{"compound": "wurtzite GaN", "space_group": "P6₃mc", "system": "B_Ga-F_N associate, energetically preferred configuration in each charge state", "method": "DD-r²SCAN", "remark": "not checked against measurements", "lowest principal value of the elastic dipole (positive if it expands the crystal) (charge +2, Fermi level at the valence band top) [eV]": -14.2, "middle principal value of the elastic dipole (positive if it expands the crystal) (charge +2, Fermi level at the valence band top) [eV]": -7.4, "highest principal value of the elastic dipole (positive if it expands the crystal) (charge +2, Fermi level at the valence band top) [eV]": 5.3}
{"compound": "Br-substituted IrSi(011) (Si-terminated, one Si → Br, site depth 2.7 Å)", "system": "cell edges b₀ < a₀ < c₀", "method": "r²SCAN+rVV10 on rescaled rev-vdW-DF2 geometries", "remark": "the same calculation in rev-vdW-DF2 missed its lab check on pure metals; a whole plane shifted sideways, so it may depend on the slab's size", "substitution energy (Br taken from gaseous HBr minus ½ H2, Si returned to solid Si) [eV]": 4.90}
{"compound": "amorphous Ta2O5 with 4.7 OH per nm²", "system": "reaction O-H* + HfCp(OMe)3 → O-Hf(C5H5)(OMe)2* + MeOH (HfCp(OMe)3 = (cyclopentadienyl)trimethoxohafnium), 1.27 nm² cell", "method": "rev-vdW-DF2//r²SCAN+rVV10", "remark": "r2SCAN+rVV10 missed its lab check on barriers; includes a rearrangement of the surface; one patch of a glass that a learned potential made; the slab has a lower form", "activation barrier (from the adsorbed state) [eV]": 0.39}
{"compound": "Ca substituting for Al at the (01-12) twin boundary in corundum Al2O3", "system": "substituting on the most open Al site, charge -1, one solute atom per 0.98 nm²", "method": "r2SCAN", "remark": "not checked against measurements; no finite-size charge correction", "segregation energy from a substitutional site in bulk Al2O3 (negative if bound) [eV]": -1.17}
{"compound": "Ga_Sn point defect in suspended monolayer 1T-SnSe₂", "method": "HSE06", "remark": "such sites, shapes and spins missed their lab check", "net spin moment (charge +2) [μB]": 1, "distance from the Ga atom to its nearest neighbour, Se (charge +2) [Å]": 2.40, "Bader charge of the Ga atom (charge +2) [e]": 1.11, "net spin moment (charge +1) [μB]": 0.0, "distance from the Ga atom to its nearest neighbour, Se (charge +1) [Å]": 2.40, "Bader charge of the Ga atom (charge +1) [e]": 1.11}
{"compound": "tetragonal Hf₀.₅Zr₀.₅O₂ in P42/nmc with Gd at 6.25% and Ga at 6.25% of the cation sites and O vacancies at 3.12% of the O sites for charge neutrality", "system": "fully relaxed, single Hf₁₄Zr₁₄Gd₂Ga₂O₆₂ SQS", "method": "r²SCAN+rVV10", "remark": "not checked against measurements", "mean optical permittivity": 4.82}
{"compound": "zinc-blende Si₀.₅Ge₀.₅", "system": "Bᵢ, chemically ordered alloy, total spin moment of 0 μ_B in the +1 charge state and 1 μ_B in the 0 charge state, with the 0 state in a metastable geometry", "method": "DD-r²SCAN", "remark": "one charge is never the lowest (negative U); such values missed their lab check", "relaxation energy (charge +1, from the geometry of charge 0) [eV]": 0.62, "Huang Rhys factor (charge +1, from the geometry of charge 0)": 32, "effective phonon energy (charge +1, along the +1/0 configuration coordinate) [meV]": 20, "effective phonon energy (charge 0, along the +1/0 configuration coordinate) [meV]": 17}
{"compound": "free-standing rutile (P42/mnm) TiO₂(110) slab with 2 cation layers", "system": "without adsorbed species", "method": "one-shot HSE06 on r²SCAN+rVV10 orbitals and geometries", "remark": "not checked against measurements; one-shot gaps come out too wide in this compound; the k-mesh can miss a band edge", "electron affinity (from the bulk band edge, mean of both faces) [eV]": 4.00}
{"compound": "gas-phase dissociation Ru(PhEt)(cod)⁻ → Ru(cod)⁻ + PhEt", "system": "PhEt: ethylbenzene, cod: 1,5-cyclooctadiene", "method": "ωB97M-V//ωB97X-D3(BJ)", "remark": "not checked against measurements; the ion is at best metastable; a dipole-bound anion wouldn't show in this basis", "dissociation energy at 0 K [eV]": 2.17}
{"compound": "tetragonal NbAs", "space_group": "I4₁md", "system": "suspended (100)-oriented film, 1.21 nm in thickness,, 7 atomic layers thick, [010] transport direction, T = 300 K", "method": "r2SCAN", "remark": "not checked against measurements; magnetic here, unlike the bulk, perhaps spuriously; functionals differ widely on its moments; very sensitive to the Fermi level", "ballistic conductance per width (Fermi level shifted by -0.2 eV) [G₀/nm]": 5.20, "ballistic conductance per width (Fermi level shifted by -0.1 eV) [G₀/nm]": 5.38, "ballistic conductance per width (Fermi level shifted by +0.1 eV) [G₀/nm]": 2.60, "ballistic conductance per width (Fermi level shifted by +0.2 eV) [G₀/nm]": 2.94}
{"compound": "Ca and Ge co-doped wurtzite AlN (16.7% and 16.7% of cation sites, respectively)", "system": "σ = 0, monodomain, single SQS configuration, Al₃₂Ca₈Ge₈N₄₈", "method": "LDA", "remark": "the same calculation in r2SCAN+rVV10 missed its lab check", "piezoelectric constant d33 [pm/V]": 7.0, "piezoelectric constant d31 [pm/V]": -3.1, "piezoelectric constant d15 [pm/V]": -4.8, "piezoelectric constant d33,f of a clamped film (along c) [pm/V]": 4.65}
{"compound": "HfO₂ (amorphous, 6.7 surface OH per nm²)", "system": "N atom (bonded to 3 H, and to Hf of the surface) of intact adsorbed NH3, θ = 0.84 nm⁻²", "method": "r²SCAN+rVV10", "remark": "one small patch, and a learned potential made the glass", "shortest bond length N-H [Å]": 1.01, "longest bond length N-H [Å]": 1.02, "bond length N-Hf (to the surface) [Å]": 2.42, "height above the adsorbate-free surface's top heavy atom [Å]": -1.4}
{"compound": "neutral O loss channel in DEA to gaseous ClNO₂ leaving ClNO⁻ as a loosely bound complex", "method": "CCSD(T)//ωB97X-D3(BJ)", "remark": "not checked against measurements", "thermochemical threshold energy at 0 K [eV]": 0.74}
{"compound": "H-capped Si(111) surface, one H per top-layer Si atom", "system": "reaction Si-H* + MoO2Cl2 → Si-MoO2Cl* + HCl (ligand exchange on a hydrogen-ended surface), surface cell area 1.15 nm²", "method": "HSE06-D3(BJ)//r²SCAN+rVV10 with a CCSD(T) cluster correction", "remark": "not checked against measurements", "desorption energy of the gaseous product [eV]": 0.22}
{"compound": "isolated system of one neutral cesium atom and one neutral lutetium atom", "system": "most stable electronic state found, E = 0 for the dissociated atoms", "method": "scalar-relativistic CCSD(T)", "remark": "not checked against measurements; less sure, as one determinant describes the pair poorly", "interaction energy (2.2 Å apart) [eV]": 4.734}
{"compound": "bare (110) face of NiAl", "system": "reaction H2 → H* + H*, 0.92 nm² surface unit cell", "method": "r²SCAN+rVV10", "remark": "not checked against measurements", "reaction energy (from the separated reactants to the adsorbed products, with the surface annealed) [eV]": -0.85}
{"compound": "gaseous NiI", "method": "PBE0-D3(BJ)", "remark": "spin-orbit coupling is treated only roughly", "dipole moment [D]": 4.32, "HOMO energy [eV]": -6.65, "calculated HOMO-LUMO gap [eV]": 3.74, "zero-point energy [kJ/mol]": 1.6, "standard entropy at 298 K [J/(mol K)]": 261, "harmonic wavenumber of the strongest infrared band [cm-1]": 274}
{"compound": "orthorhombic SrZnSb₂", "space_group": "Pnma", "system": "r2SCAN-optimized geometry with lattice parameters b < c < a", "method": "LAK + Boltzmann transport with a constant relaxation time", "remark": "the same calculation in r2SCAN missed its lab check on Hall coefficients for a constant mean free path; without dispersion, so weakly bound layers or chains may lie too far apart; its Fermi surface is small, so slight doping could change this greatly", "ordinary weak-field Hall coefficient at 295 K (negative if electron-like) (field along a) [×10⁻¹⁰ m³/C]": 1020, "ordinary weak-field Hall coefficient at 295 K (negative if electron-like) (field along b) [×10⁻¹⁰ m³/C]": -70.1, "ordinary weak-field Hall coefficient at 295 K (negative if electron-like) (field along c) [×10⁻¹⁰ m³/C]": 7.63, "ordinary weak-field Hall coefficient at 295 K (negative if electron-like) (averaged over directions) [×10⁻¹⁰ m³/C]": 318}
{"compound": "a free-standing (-101) film of 16 cation layers cut from monoclinic (P21/c) ZrO2", "system": "bare", "method": "r²SCAN+rVV10", "remark": "this method missed its lab check", "change from the bulk in the spacing between cation layers 1 and 2 (counted from the surface, mean of both faces) [%]": -12.3, "change from the bulk in the spacing between cation layers 2 and 3 (counted from the surface, mean of both faces) [%]": -6.0, "change from the bulk in the spacing between cation layers 3 and 4 (counted from the surface, mean of both faces) [%]": 1.8, "change from the bulk in the spacing between cation layers 4 and 5 (counted from the surface, mean of both faces) [%]": -1.7, "change from the bulk in the spacing between cation layers 5 and 6 (counted from the surface, mean of both faces) [%]": -0.4, "change from the bulk in the spacing between cation layers 6 and 7 (counted from the surface, mean of both faces) [%]": 0.1}
{"compound": "bare W(110) surface", "system": "WCl5 adsorbed on a full inhibitor layer of acetic acid (bound by AcOH → C2H3O2* + ½ H2; 7.4 per nm²), less one molecule per cell,, 1.48 nm² surface unit cell", "method": "rev-vdW-DF2//r²SCAN+rVV10", "remark": "not checked against measurements; the adsorbed precursor is ionized, so this holds only at about one per cell", "molecular adsorption energy (negative if bound) [eV]": -1.25}
{"compound": "a-La₂O₃ on a-HfO₂", "system": "O atom (bonded to 4 La at 2.23 to 2.72 Å; 1.5 Å into the amorphous La2O3 from the interface) in a stack", "method": "r²SCAN ΔSCF on HSE06 geometries", "remark": "atoms' shifts narrowly missed their lab check; one small model of the interface", "core-level O 1s binding-energy shift (relative to the mean line inside the amorphous La2O3) [eV]": 0.10}
{"compound": "Zn2SnO4", "space_group": "P4122", "system": "Bi on Zn's site, on the 4c site with 4 O neighbours at a mean 1.99 Å", "method": "r²SCAN with HSE06 band edges + a hydrogenic model with r²SCAN's band mass", "remark": "spin-orbit coupling matters here, and is left out; the host's gap may be too narrow", "transition level above valence band (+1/0) [eV]": 3.24, "transition level below conduction band (+1/0) [eV]": 0.03}
{"compound": "HN(CH₃)₂ adsorbate on the Al/Sc-terminated Al₃Sc(111) facet", "method": "rev-vdW-DF2", "zero-point energy change on adsorption [eV]": 0.06, "net Bader charge on the adsorbate [e]": -0.05, "work function change on adsorption (one adsorbate per 1.16 nm²) [eV]": -0.70, "highest harmonic wavenumber of the adsorbate [cm-1]": 3299}
{"compound": "a-SiO₂ substrate with 4.1 Si-CH₃ sites per square nanometre", "system": "reaction MoOCl4 → MoOCl4* (with its Mo=O added across a bond of the surface's Si, which opens), 1.45 nm² surface unit cell", "method": "rev-vdW-DF2//r²SCAN+rVV10", "remark": "r2SCAN+rVV10 missed its lab check on barriers; an unconfirmed saddle; may include the release of crowding strain; one patch of a glass that a learned potential made; the slab may have a lower form", "activation barrier (from the adsorbed state) [eV]": 1.41, "transition-state energy (relative to the separated reactants) [eV]": 0.89}
{"compound": "SiO2 on the polar faces of GaN", "system": "Ga atom (bonded to 1 H at 1.54 Å and 3 O at 1.81 to 1.87 Å; bonded to the added H; 2.8 Å into the amorphous SiO2 from the interface at the N face (000-1) of GaN) at interstitial H (charge -1; 4.0 Å into the amorphous SiO2 from the interface at the N face (000-1) of GaN) in a stack", "method": "HSE06 ΔSCF", "remark": "atoms' shifts narrowly missed their lab check; one small model of the interface; atoms move off their sites", "core-level Ga 2p binding-energy shift (relative to the same atom without the defect) [eV]": -1.06}
{"compound": "gas-phase reaction CH2CHI → C2H2 + HI", "method": "ωB97M-V//PBE0-D3(BJ)", "remark": "not checked against measurements", "reaction enthalpy at 298 K [kJ/mol]": 129.4}
{"compound": "*SiClN(CH₃)₂ decomposition to *N(CH₃)₂ + *SiCl over the Si-terminated (021) facet of ZrSi₂ (lattice constants c < a < b)", "method": "rev-vdW-DF2", "remark": "this method missed its lab check", "activation barrier from the adsorbed reactant [eV]": 0.40}
{"compound": "Heusler Au₂ScAl", "method": "r²SCAN + SOC", "remark": "not checked against measurements; the lattice has imaginary phonons at 295 K in one or more functionals", "ballistic conductance per area (across the (001) plane) [×10¹⁵ S/m²]": 0.656, "ballistic conductance per area (across the (110) plane) [×10¹⁵ S/m²]": 0.689, "ballistic conductance per area (across the (111) plane) [×10¹⁵ S/m²]": 0.732, "ballistic conductance per area (mean over all planes) [×10¹⁵ S/m²]": 0.694}
{"compound": "the aqueous cleavage of the Ge-Si bond of GeHF2-SiH3 (a cluster model of SiGe) by HF", "system": "3 further explicit waters, etchant at 1 mol/L, direct path with no adduct", "method": "ωB97M-V/SMD//B3LYP-D4", "remark": "this method missed its lab check; ωB97M-V's barriers for Ge and SiGe are far above those from measured etch rates", "Gibbs energy barrier at 25 °C (largest rise from the reactants or any minimum reached first) [kJ/mol]": 186.1, "log10 of the Eyring rate per bond in s⁻¹ (25 °C, 1 mol/L of etchant)": -19.8, "log10 of the second-order Eyring rate constant per bond in L mol⁻¹ s⁻¹ (25 °C, dilute limit)": -19.8}
{"compound": "conversion of [CrO₂(OH)₂] to [CrO₂F(OH)] in water with uptake of HF and release of H₂O", "method": "LC-ωPBE-D3(BJ)/SMD//B3LYP-D4 with no outer waters", "remark": "not checked against measurements, and ωB97M-V/SMD's mean absolute error on binding constants is 8.1 log units", "log10 of the equilibrium constant at 25 °C": 2.1}
{"compound": "SiHN(CH₃)₂ adsorbed on C49 TiSi₂(021) with Si termination (a < c < b setting)", "method": "rev-vdW-DF2", "remark": "this method missed its lab check", "formation energy (against CH4(g), NH3(g), SiH4(g) and H2(g)) [eV]": 0.44}
{"compound": "the reaction cyclo[CCHCHCHCH]* → cyclo[CCCHCHCH]* + H* on Rh(211)", "method": "optB88-vdW//rev-vdW-DF2", "remark": "the same calculation in rev-vdW-DF2 missed its lab check", "activation barrier from the adsorbed reactant [eV]": 0.90}